Calculations on SnPbO3 in R-3 (under an applied pressure of 6 GPa) with OFR2 (remark: doubtful: it includes the strain energy of another functional's geometry) yield an enthalpy difference with respect to the Fd-3m structure of -103.1 meV atom⁻¹.